Ni2P [P-62m], (10-10) surface, 20.1 Å film by DFT-r2SCAN → density of states within about 0.2 eV of the Fermi energy 0.554 states/eV per atom
zinc-blende InAs [F-43m], Mg substituting for In, 12.5% Mg by DFT-PBE → lattice parameter along the a axis 6.150 Å, ⟨dNN⟩ (dopant site, 4-fold coordination) 2.610 Å, volumetric strain based on volume per atom -1.156 %
rock-salt MgS [Fm-3m], (001) surface, 15.5 Å film by WC (remark: doubtful: it includes the strain energy of another functional's geometry) → surface energy 0.49 J m⁻²
MoP [P3m1], neutral vacant phosphorus site (Va_{P}), 36-atom supercell by DFT-PBE → density of states within about 0.4 eV of the Fermi energy 0.526 states/eV per atom
TiHfCN [R3m], (11-20) facet, 7.8 Å thick film by PET-OMat-S (machine-learned potential) → surface energy 2.91 J m⁻²
Cr3MnGaAl [P4mm], (110) facet, 4.1 Å thick film by DFT-PBEsol (remark: doubtful) → average nearest-neighbor distance 2.271 Å, separation of the film's two opposite outermost atomic planes 2.832 Å, smallest interatomic separation 2.085 Å
SnSb, thin (100)-oriented layer, film thickness ~15 Å by DFT-PBE → workfunction 4.22 eV
NbMoAl6 [P4/mmm], tin incorporated on the aluminum sublattice (Sn_{Al}) (next to 8 Al and 4 Mo), 1 of 24 replaced by DFT-PBEsol (remark: doubtful: it includes the strain energy of another functional's geometry) → substitutional energy 1.44 eV
TiSi [Cmmm], (010) facet, 14.6 Å thick film by MACE-MPA-0 (machine-learned potential) → surface energy 1.22 J m⁻²
vacancy-ordered double perovskite K2PtBr6 [Fm-3m], (111) facet, 18.3 Å thick film by r²SCAN+rVV10 → electron affinity χ 5.11 eV
K2AlInTe4 [I-42m] by DFT-PBE → average electron effective mass 0.31 m0
anatase-type ZrO2 [I41/amd], (100) surface, 10.1 Å film by HSE06@PBE → ionisation energy 7.72 eV
Al2Ga2P3As [Amm2] by DFT-PBEsol → ρ_calc 3.581 g cm⁻³, average nearest-neighbor distance 2.375 Å, lattice parameter along the a axis 3.899 Å, b lattice parameter 7.800 Å, c 11.02 Å, average bond length from Ga to its 4 closest atoms 2.386 Å
NbAsP [C2/m], (100) facet, 16.1 Å thick film by DFT-PBEsol (remark: doubtful: it includes the strain energy of another functional's geometry) → surface energy 1.70 J m⁻²
InGaAsSb [Pmm2] by DFT-HSE06 (remark: doubtful: the step to a band edge, which was taken from another method's bands, may not hold here) → computed electronic gap between occupied and empty levels 0.000 eV
TiMoNi4 [C2/m], (110) facet, 7.5 Å thick film by DFT-PBE → workfunction 3.94 eV